Formula & Space group & System & Theory & Remark & Result \\
\hline
MgMnV2O6 & P1 & - & r²SCAN+U & - & largest atomic magnetic moment 4.05 μ_B; saturation magnetization 0.79 T; ferromagnetic stabilization energy relative to the lowest competing magnetic order 5 meV per magnetic atom \\
CsLiZn2Se3 & P222_1 & - & r2SCAN & - & V/N 25.1 Å3/atom \\
Y3IrPd2Tl3 & P-62m & - & r2SCAN & - & ΔHf -0.64 eV/atom \\
O3-potassium chromium disulfide & - & - & HSE06 & - & calculated minimum direct energy gap 2.90 eV \\
VTcO4 & I41md & - & r²SCAN+U & the magnetic order is undecided & largest atomic magnetic moment 1.59 μ_B; saturation magnetization 0.74 T; absolute value of the spin polarization at EF 100 %; ferromagnetic stabilization energy relative to the lowest competing magnetic order 0.0 meV per magnetic atom \\
olivine lithium cobalt arsenate & - & - & r²SCAN+U & - & ΔHf -1.71 eV/atom \\
Ho5In3 & Pbam & no spin & r2SCAN & - & mass per unit volume 8.74 g/cm^3; DOS at the Fermi level 0.689 per eV per atom \\
potassium tetrafluoroiodate(III) (KIF4) & I4/mcm & - & r2SCAN & - & magnetic moment per atom 0.00 μB/atom \\